According to r2SCAN+U, Pu<sub>2</sub>MgK<sub>3</sub>O<sub>9</sub> (space group Cm, #8) has a mean Bader atomic volume of potassium of 17.1 Å³, a mean Bader atomic volume of magnesium of 5.0 Å³, a mean Bader atomic volume of plutonium of 13.3 Å³ and a mean Bader atomic volume of oxygen of 14.4 Å³.
According to r2SCAN+U, Ca5Y7Al16Cr2Si2O48 (space group P1) has a mean Bader atomic volume of calcium of 11.0 Å³, a mean Bader atomic volume of yttrium of 11.8 Å³, a mean Bader atomic volume of aluminum of 3.4 Å³, a mean Bader atomic volume of chromium of 6.5 Å³, a mean Bader atomic volume of silicon of 2.9 Å³ and a mean Bader atomic volume of oxygen of 13.7 Å³.
According to DFT-r2SCAN, CrNi2B4 (space group Immm) has a mean Bader atomic volume of chromium of 8.0 Å³, a mean Bader atomic volume of nickel of 9.1 Å³ and a mean Bader atomic volume of boron of 7.2 Å³.
At the DFT-r2SCAN level, VZr<sub>6</sub>Sb<sub>2</sub> (space group P-62m, #189) shows a mean Bader atomic volume of zirconium of 18.6 Å³, a mean Bader atomic volume of vanadium of 23.2 Å³ and a mean Bader atomic volume of antimony of 31.4 Å³.
According to DFT-r2SCAN, SnPd<sub>6</sub>Ba<sub>2</sub>Sb (space group C2/m, #12) has a mean Bader atomic volume of barium of 27.5 Å³, a mean Bader atomic volume of palladium of 22.8 Å³, a mean Bader atomic volume of tin of 22.9 Å³ and a mean Bader atomic volume of antimony of 25.7 Å³.
According to DFT-r2SCAN, VNbAu<sub>2</sub>S<sub>4</sub> (space group P-6m2, #187) has a mean Bader atomic volume of gold of 22.9 Å³, a mean Bader atomic volume of niobium of 13.0 Å³, a mean Bader atomic volume of vanadium of 9.5 Å³ and a mean Bader atomic volume of sulfur of 19.2 Å³.
According to r2SCAN+U, AlFeCoO<sub>4</sub> (space group P4<sub>1</sub>, #76) has a mean Bader atomic volume of cobalt of 8.6 Å³, a mean Bader atomic volume of iron of 7.3 Å³, a mean Bader atomic volume of aluminum of 3.7 Å³ and a mean Bader atomic volume of oxygen of 12.7 Å³.
At the DFT-r2SCAN level, Hf<sub>2</sub>MgNa<sub>2</sub>S<sub>6</sub> (space group C2/m, #12) shows a mean Bader atomic volume of sodium of 9.3 Å³, a mean Bader atomic volume of magnesium of 5.7 Å³, a mean Bader atomic volume of hafnium of 12.1 Å³ and a mean Bader atomic volume of sulfur of 31.4 Å³.